First-principles data

According to HSE12s+SOC, Mo2Re2S7Se (space group P3m1) (at 0.5 GPa) has a calculated band gap of 0.00 eV.
According to WC, Ga₂SiSe (space group Aem2) (remark: doubtful: the gap is so narrow that the bands may be crossed or inverted) has a calculated band gap of 0.12 eV.
At the r2SCAN level, Ta2Ir (space group I4/mmm) (+2% uniaxial strain along [001], other dimensions held) shows a calculated band gap of 0.00 eV.
According to PBE0@PBE, NaSrHfNbO6 (space group F-43m) (+3% biaxial strain in the (001) plane, other dimensions held) has a calculated band gap of 4.92 eV.
At the TPSSh level, Cd₂GaBiO₆ (space group R3) (same cell size and shape as Mg₂GaBiO₆) shows a calculated band gap of 1.49 eV.
At the rev-vdW-DF2 level, AuCl3 (space group P21/c) shows a calculated band gap of 1.02 eV.
According to HSE06, MoPt2 (space group Immm) (+2% biaxial strain in the (010) plane) has a calculated band gap of 0.00 eV.
At the HSE06 level, Mg₃CdZn₂S₆ (space group Cm) shows a calculated band gap of 3.61 eV.
According to SCAN, CV₂ (space group P3̄m1) has a calculated band gap of 0.00 eV. Experimentally, VC0.5 (alloy, orthorhombic, Pbcn) has a band gap of 0 eV (a metal, no gap).
At the HSE06 level, GaVO₄ (space group Pnc2) shows a calculated band gap of 3.38 eV.
At the HSE06+D3(BJ) level, NbSiSe (space group P4/nmm) (+1.6% biaxial strain in the (001) plane) shows a calculated band gap of 0.00 eV.
According to HSE06+D3, C₃S₂ (space group Cmce) has a calculated band gap of 2.88 eV.
According to HSEsol, Lu₂S₃ (space group Pnma) (-2% [001] uniaxial strain) has a calculated band gap of 1.38 eV. In the lab, unstrained Lu2S3 (corundum, R-3c) shows a band gap of 3.18 eV.
At the EV93 level, Mg₃Lu₄Al (space group P4/mmm) (+2.4% biaxial strain parallel to (001)) shows a calculated band gap of 0.00 eV.
At the HSE12+SOC level, LaPdPb2 (space group Cmcm) (on the lattice of LaPdSn2) shows a calculated band gap of 0.00 eV.
At the r2SCAN level, LaIr₂Zn₂ (space group I4/mmm) shows a calculated band gap of 0.00 eV.